First-principles data

| Crystal | Case | Theory | Remark | Result |
|---|---|---|---|---|
| an isolated pair of neutral Sc and Zr atoms | lowest electronic state found, head-on collision, by centre-of-mass energy | scalar-relativistic LDA | not checked against measurements | minimum interatomic separation R$_{min}$ in a collision at 1000 eV 0.567 Å; minimum interatomic separation R$_{min}$ in a collision at 3000 eV 0.3895 Å |
| isolated neutral B–Pt diatomic system | head-on approach along the lowest potential curve found, at the stated c.m. energy | scalar-relativistic CCSD(T) | not checked against measurements | minimum interatomic separation R$_{min}$ in a collision at 300 eV 0.626 Å; minimum interatomic separation R$_{min}$ in a collision at 1000 eV 0.4234 Å; minimum interatomic separation R$_{min}$ in a collision at 3000 eV 0.2774 Å |
| isolated neutral Tc–Os diatomic system | head-on approach along the lowest potential curve found, at the stated c.m. energy | scalar-relativistic LDA | not checked against measurements | minimum interatomic separation R$_{min}$ in a collision at 300 eV 0.945 Å; minimum interatomic separation R$_{min}$ in a collision at 1000 eV 0.720 Å; minimum interatomic separation R$_{min}$ in a collision at 3000 eV 0.530 Å |
| an isolated pair of neutral Ni and Sr atoms | lowest electronic state found, head-on collision, by centre-of-mass energy | scalar-relativistic r²SCAN | not checked against measurements | minimum interatomic separation R$_{min}$ in a collision at 1000 eV 0.593 Å; minimum interatomic separation R$_{min}$ in a collision at 3000 eV 0.412 Å |
| isolated neutral F–Sc diatomic system | head-on approach along the lowest potential curve found, at the stated c.m. energy | scalar-relativistic ωB97M-V | not checked against measurements | minimum interatomic separation R$_{min}$ in a collision at 1000 eV 0.3763 Å; minimum interatomic separation R$_{min}$ in a collision at 3000 eV 0.2308 Å |
| isolated neutral Se–Ag diatomic system | head-on approach along the lowest potential curve found, at the stated c.m. energy | scalar-relativistic ωB97M-V | not checked against measurements | minimum interatomic separation R$_{min}$ in a collision at 1000 eV 0.647 Å; minimum interatomic separation R$_{min}$ in a collision at 3000 eV 0.4634 Å |
| an isolated pair of neutral N and Xe atoms | lowest electronic state found, head-on collision, by centre-of-mass energy | scalar-relativistic CCSD(T) | not checked against measurements | minimum interatomic separation R$_{min}$ in a collision at 1000 eV 0.4606 Å; minimum interatomic separation R$_{min}$ in a collision at 3000 eV 0.2941 Å |
| isolated neutral B–Cs diatomic system | head-on approach along the lowest potential curve found, at the stated c.m. energy | scalar-relativistic Hartree-Fock | not checked against measurements | minimum interatomic separation R$_{min}$ in a collision at 1 eV 2.166 Å; minimum interatomic separation R$_{min}$ in a collision at 3 eV 1.894 Å; minimum interatomic separation R$_{min}$ in a collision at 10 eV 1.527 Å; minimum interatomic separation R$_{min}$ in a collision at 30 eV 1.226 Å; minimum interatomic separation R$_{min}$ in a collision at 100 eV 0.909 Å; minimum interatomic separation R$_{min}$ in a collision at 300 eV 0.644 Å |
| an isolated pair of neutral Cr and Rh atoms | lowest electronic state found, head-on collision, by centre-of-mass energy | scalar-relativistic CCSD(T) | not checked against measurements; less sure, as one determinant describes the pair poorly | minimum interatomic separation R$_{min}$ in a collision at 1 eV 1.643 Å; minimum interatomic separation R$_{min}$ in a collision at 3 eV 1.561 Å |
| isolated neutral I–Os diatomic system | head-on approach along the lowest potential curve found, at the stated c.m. energy | scalar-relativistic r²SCAN | not checked against measurements | minimum interatomic separation R$_{min}$ in a collision at 300 eV 1.015 Å; minimum interatomic separation R$_{min}$ in a collision at 1000 eV 0.760 Å; minimum interatomic separation R$_{min}$ in a collision at 3000 eV 0.560 Å |
| an isolated pair of neutral Rh and Pt atoms | lowest electronic state found, head-on collision, by centre-of-mass energy | scalar-relativistic Hartree-Fock | not checked against measurements; lacks spin-orbit coupling, which matters here | minimum interatomic separation R$_{min}$ in a collision at 1 eV 2.168 Å; minimum interatomic separation R$_{min}$ in a collision at 3 eV 1.986 Å; minimum interatomic separation R$_{min}$ in a collision at 10 eV 1.716 Å; minimum interatomic separation R$_{min}$ in a collision at 30 eV 1.469 Å; minimum interatomic separation R$_{min}$ in a collision at 100 eV 1.199 Å |
| isolated neutral O–Zr diatomic system | head-on approach along the lowest potential curve found, at the stated c.m. energy | scalar-relativistic CCSD(T) | not checked against measurements | minimum interatomic separation R$_{min}$ in a collision at 1 eV 1.288 Å; minimum interatomic separation R$_{min}$ in a collision at 3 eV 1.255 Å; minimum interatomic separation R$_{min}$ in a collision at 10 eV 1.171 Å; minimum interatomic separation R$_{min}$ in a collision at 30 eV 1.031 Å; minimum interatomic separation R$_{min}$ in a collision at 100 eV 0.835 Å; minimum interatomic separation R$_{min}$ in a collision at 1000 eV 0.4328 Å |
| isolated neutral Na–Ni diatomic system | head-on approach along the lowest potential curve found, at the stated c.m. energy | scalar-relativistic CCSD(T) | not checked against measurements | minimum interatomic separation R$_{min}$ in a collision at 1 eV 1.741 Å; minimum interatomic separation R$_{min}$ in a collision at 3 eV 1.570 Å; minimum interatomic separation R$_{min}$ in a collision at 10 eV 1.315 Å; minimum interatomic separation R$_{min}$ in a collision at 100 eV 0.851 Å; minimum interatomic separation R$_{min}$ in a collision at 300 eV 0.625 Å; minimum interatomic separation R$_{min}$ in a collision at 1000 eV 0.4211 Å |
| isolated neutral Y–I diatomic system | head-on approach along the lowest potential curve found, at the stated c.m. energy | scalar-relativistic LDA | not checked against measurements | minimum interatomic separation R$_{min}$ in a collision at 1000 eV 0.702 Å; minimum interatomic separation R$_{min}$ in a collision at 3000 eV 0.4973 Å |
| an isolated pair of neutral N and Pb atoms | lowest electronic state found, head-on collision, by centre-of-mass energy | scalar-relativistic PBE0 | not checked against measurements | minimum interatomic separation R$_{min}$ in a collision at 1000 eV 0.4871 Å; minimum interatomic separation R$_{min}$ in a collision at 3000 eV 0.325 Å |
| an isolated pair of neutral O and Ar atoms | lowest electronic state found, head-on collision, by centre-of-mass energy | scalar-relativistic Hartree-Fock | not checked against measurements | minimum interatomic separation R$_{min}$ in a collision at 1000 eV 0.3443 Å; minimum interatomic separation R$_{min}$ in a collision at 3000 eV 0.210 Å |
| isolated neutral P–Kr diatomic system | head-on approach along the lowest potential curve found, at the stated c.m. energy | scalar-relativistic CCSD(T) | not checked against measurements | minimum interatomic separation R$_{min}$ in a collision at 1000 eV 0.518 Å; minimum interatomic separation R$_{min}$ in a collision at 3000 eV 0.3397 Å |
| an isolated pair of neutral Mn and Rb atoms | lowest electronic state found, head-on collision, by centre-of-mass energy | scalar-relativistic r²SCAN | not checked against measurements | minimum interatomic separation R$_{min}$ in a collision at 1 eV 2.405 Å; minimum interatomic separation R$_{min}$ in a collision at 3 eV 1.996 Å; minimum interatomic separation R$_{min}$ in a collision at 10 eV 1.616 Å; minimum interatomic separation R$_{min}$ in a collision at 30 eV 1.324 Å; minimum interatomic separation R$_{min}$ in a collision at 100 eV 1.037 Å; minimum interatomic separation R$_{min}$ in a collision at 300 eV 0.805 Å |
| isolated neutral Li–Ti diatomic system | head-on approach along the lowest potential curve found, at the stated c.m. energy | scalar-relativistic Hartree-Fock | not checked against measurements | minimum interatomic separation R$_{min}$ in a collision at 3000 eV 0.1387 Å |
| isolated neutral Cd–Ir diatomic system | head-on approach along the lowest potential curve found, at the stated c.m. energy | scalar-relativistic ωB97M-V | not checked against measurements | minimum interatomic separation R$_{min}$ in a collision at 300 eV 0.986 Å; minimum interatomic separation R$_{min}$ in a collision at 1000 eV 0.744 Å; minimum interatomic separation R$_{min}$ in a collision at 3000 eV 0.548 Å |
| isolated neutral O–Cr diatomic system | head-on approach along the lowest potential curve found, at the stated c.m. energy | scalar-relativistic MP2 | not checked against measurements | minimum interatomic separation R$_{min}$ in a collision at 1000 eV 0.3685 Å; minimum interatomic separation R$_{min}$ in a collision at 3000 eV 0.2284 Å |
| isolated neutral F–Kr diatomic system | head-on approach along the lowest potential curve found, at the stated c.m. energy | scalar-relativistic PBE0 | not checked against measurements | minimum interatomic separation R$_{min}$ in a collision at 1 eV 1.815 Å; minimum interatomic separation R$_{min}$ in a collision at 3 eV 1.611 Å; minimum interatomic separation R$_{min}$ in a collision at 10 eV 1.344 Å; minimum interatomic separation R$_{min}$ in a collision at 30 eV 1.099 Å; minimum interatomic separation R$_{min}$ in a collision at 100 eV 0.861 Å; minimum interatomic separation R$_{min}$ in a collision at 300 eV 0.653 Å |
| isolated neutral Cu–I diatomic system | head-on approach along the lowest potential curve found, at the stated c.m. energy | scalar-relativistic ωB97M-V | not checked against measurements | minimum interatomic separation R$_{min}$ in a collision at 1 eV 1.793 Å; minimum interatomic separation R$_{min}$ in a collision at 3 eV 1.716 Å; minimum interatomic separation R$_{min}$ in a collision at 10 eV 1.558 Å; minimum interatomic separation R$_{min}$ in a collision at 30 eV 1.350 Å; minimum interatomic separation R$_{min}$ in a collision at 100 eV 1.096 Å; minimum interatomic separation R$_{min}$ in a collision at 300 eV 0.875 Å |
| an isolated pair of neutral K and Cr atoms | lowest electronic state found, head-on collision, by centre-of-mass energy | scalar-relativistic r²SCAN | not checked against measurements | minimum interatomic separation R$_{min}$ in a collision at 1000 eV 0.4835 Å; minimum interatomic separation R$_{min}$ in a collision at 3000 eV 0.323 Å |